We ran LAK on Ta₂Nb₂AsP₃ (Pmm2) and found that its density of states within about 0.4 eV of the Fermi level is 0.177 states/eV per atom.

We ran r²SCAN+rVV10 on the (100) ThCoSi₃ surface (I4mm) (film thickness 10.3 Å) and found that its work function is 4.06 eV.

When a neutral In vacancy (10-fold site) in InGaSb2 (Cm) (32-atom cell, from the pure elements) is calculated with PBEsol, the defect formation energy is 0.67 eV.

When nickel-site aluminum (Al_Ni) in L12 MnNi₃ (Pm-3m) (8.33% Al doping) is calculated with PBEsol, the lattice constant a is 3.527 Å, the mean distance from the doped site to its 12 nearest neighbours is 2.514 Å and the change in volume per atom is 1.896 %.